HISS run on N vacancy with added O near the SiO2/Si3N4 interface, 0.7 Å into the a-Si3N4 from interface 1 (remark: one site in one model; the same calculation in HSE06 missed its lab check) finished: (+1/-1) charge transition level above the a-Si3N4 VBM = 3.89 eV